DFT results

r²SCAN run on boron nitride (BN) (F4̄3m, #216), Co incorporated on the B sublattice (Co_B), neutral defect with 2 unpaired electrons (remark: rough, as its electronic state depends on the k-points; the force constants are rough) finished: stretching force constant between Co and N (the 4 nearest N) = 20.3 eV/Å²